DFT results

Al4 Nb1 Ni2 Ru3 (space group #38), neutral vacant Nb site (Va(Nb)), 40 atoms per supercell, pure elements as reference
functional: r2SCAN
ΔE_f: 1.67 eV